DFT results

Sr$_3$Si$_2$As$_4$ in C2/c
functional: r2SCAN meta-GGA
density ρ: 4.21 g/cc
E$_{compound}$ − E$_{competing}$ phases: -55 meV atom⁻¹
cohesive energy (E$_{coh}$): 3.92 eV atom⁻¹

CuLaTeS in P2$_1$/c
functional: r2SCAN meta-GGA
density ρ: 6.33 g/cc
E$_{compound}$ − E$_{competing}$ phases: -10 meV atom⁻¹
cohesive energy (E$_{coh}$): 4.77 eV atom⁻¹

perovskite RhNdO$_3$
functional: r2SCAN meta-GGA
density ρ: 8.05 g/cc
E$_{compound}$ − E$_{competing}$ phases: -66 meV atom⁻¹

Ag$_2$BaAs$_2$ in I4/mmm
functional: DFT (PBEsol)
density ρ: 7.41 g/cc
E$_{compound}$ − E$_{competing}$ phases: -11 meV atom⁻¹
N(E$_F$): 0.43 per eV per atom

Mg3Mo2O7 in Cc
functional: r²SCAN+U
density ρ: 4.83 g/cc
E$_{compound}$ − E$_{competing}$ phases: 86 meV atom⁻¹

CdRb$_4$Br$_6$ in R$\bar{3}$c
functional: r2SCAN meta-GGA
density ρ: 3.82 g/cc
E$_{compound}$ − E$_{competing}$ phases: -13 meV atom⁻¹
cohesive energy (E$_{coh}$): 2.86 eV atom⁻¹

InRb$_2$Ge$_4$As$_7$ in Cm
functional: r2SCAN meta-GGA
density ρ: 4.58 g/cc
E$_{compound}$ − E$_{competing}$ phases: 0 meV atom⁻¹
cohesive energy (E$_{coh}$): 3.13 eV atom⁻¹

SrLaZnRuO6 in P21
functional: r2SCAN meta-GGA
density ρ: 6.55 g/cc
E$_{compound}$ − E$_{competing}$ phases: -16 meV atom⁻¹
cohesive energy (E$_{coh}$): 5.45 eV atom⁻¹

Pt$_3$La$_2$P in R$\bar{3}$m
functional: r2SCAN meta-GGA
density ρ: 12.75 g/cc
E$_{compound}$ − E$_{competing}$ phases: 310 meV atom⁻¹
cohesive energy (E$_{coh}$): 5.76 eV atom⁻¹
N(E$_F$): 0.52 per eV per atom

TmFeO3 in Pnma
functional: r2SCAN meta-GGA
density ρ: 8.33 g/cc
E$_{compound}$ − E$_{competing}$ phases: -17 meV atom⁻¹
experiment: density = 8.15 g/cm³ (orthorhombic perovskite)

Ga$_4$Ni$_2$Er$_3$ in P$\bar{6}$
functional: r2SCAN meta-GGA
density ρ: 9.28 g/cc
E$_{compound}$ − E$_{competing}$ phases: 18 meV atom⁻¹
N(E$_F$): 0.41 per eV per atom

InTeBr in P2$_1$/c
functional: r²SCAN+rVV10
density ρ: 5.14 g/cc
E$_{compound}$ − E$_{competing}$ phases: -6 meV atom⁻¹
cohesive energy (E$_{coh}$): 2.90 eV atom⁻¹